gaseous Mo(CO)4(PMe3)⁻, anion of: tetracarbonyl(trimethylphosphine)molybdenum
functional: ωB97M-V//ωB97X-D3(BJ)
ground-state multiplicity: 2

gaseous Co(SiH3)(acac), acac: acetylacetonate
functional: ωB97M-V//ωB97X-D3(BJ)
ground-state multiplicity: 4

gaseous Ni(O2CH)2⁺, cation of: bis(formato)nickel
functional: ωB97M-V//ωB97X-D3(BJ)
ground-state multiplicity: 2

gaseous Mo(SiH3)F4
functional: ωB97M-V//ωB97X-D3(BJ)
ground-state multiplicity: 2

gaseous MoCpMe, name: (cyclopentadienyl)(methyl)molybdenum
functional: ωB97M-V//ωB97X-D3(BJ)
ground-state multiplicity: 3

gaseous Ir(O)H2, name: dihydridooxoiridium
functional: ωB97M-V//ωB97X-D3(BJ)
ground-state multiplicity: 2

gaseous Ta(O)H, name: hydridooxotantalum
functional: ωB97M-V//ωB97X-D3(BJ)
remark: a ground state's spin is unsure
ground-state multiplicity: 3

gaseous RuF(CO)2, name: dicarbonylfluororuthenium
functional: ωB97M-V//ωB97X-D3(BJ)
ground-state multiplicity: 2

gaseous CoCp(CO)(CNMe), CNMe: methyl isocyanide
functional: ωB97M-V//PBE0-D3(BJ)
spin multiplicity of the ground state: 1

gaseous Mo(C4H6)(CO)2, name: (butadiene)dicarbonylmolybdenum
functional: ωB97M-V//ωB97X-D3(BJ)
ground-state multiplicity: 1

gaseous Co(CO)3
functional: ωB97M-V//PBE0-D3(BJ)
spin multiplicity of the ground state: 2

gaseous NiCp, name: (cyclopentadienyl)nickel
functional: ωB97M-V//ωB97X-D3(BJ)
ground-state multiplicity: 2

gaseous IrO3⁻, anion of: iridium trioxide
functional: ωB97M-V//ωB97X-D3(BJ)
ground-state multiplicity: 3

gaseous Hf(NH2), name: amidohafnium
functional: ωB97M-V//ωB97X-D3(BJ)
ground-state multiplicity: 2

gaseous Fe(dmbd)(CO)2⁺, cation of: dicarbonyl(2,3-dimethylbutadiene)iron
functional: ωB97M-V//ωB97X-D3(BJ)
remark: a ground state's spin is unsure
ground-state multiplicity: 2

gaseous AlCl(OSiMe3)⁺, rearranged, cation of: chloro(trimethylsiloxo)aluminium
functional: ωB97M-V//ωB97X-D3(BJ)
ground-state multiplicity: 1

gaseous Cu(hfac)2(SMe2), hfac: hexafluoroacetylacetonato
functional: ωB97M-V//PBE0-D3(BJ)
spin multiplicity of the ground state: 2

gaseous Rh(OH), name: hydroxorhodium
functional: ωB97M-V//ωB97X-D3(BJ)
ground-state multiplicity: 3

gaseous W(CO)4(SMe2)⁺, cation of: tetracarbonyl(dimethyl sulfide)tungsten
functional: ωB97M-V//ωB97X-D3(BJ)
ground-state multiplicity: 2

gaseous WO(OH), name: hydroxooxotungsten
functional: ωB97M-V//ωB97X-D3(BJ)
ground-state multiplicity: 4

gaseous InI2⁻, anion of: indium diiodide
functional: ωB97M-V//ωB97X-D3(BJ)
ground-state multiplicity: 1

gaseous Ru(OMe)3, name: trimethoxoruthenium
functional: ωB97M-V//ωB97X-D3(BJ)
ground-state multiplicity: 2

gaseous Al(CH2)(CH3)Cl
functional: ωB97M-V//ωB97X-D3(BJ)
ground-state multiplicity: 2

gaseous Hf(CH3NCH2)(N(CH3)2)3
functional: ωB97M-V//ωB97X-D3(BJ)
ground-state multiplicity: 2